InGaZnO4 (amorphous), O atom (bonded to 1 Ga and 2 Zn; 3.24 Å from the defect) at interstitial H (charge +1; as a hydroxyl; nearest metals In at 2.5 Å, Ga at 2.6 Å, Ga at 2.7 Å, Zn at 2.7 Å and In at 3.0 Å) by r²SCAN (remark: not checked against measurements; a learned potential made the glass; without the cell's charged background, about 0.2 eV higher per unit of positive charge; with the core hole its sign may differ) → initial-state O 1s core-level binding energy shift relative to the O average in the defect-free film -0.10 eV, O 1s BE shift (initial state only, same atom, defective minus pristine) 0.08 eV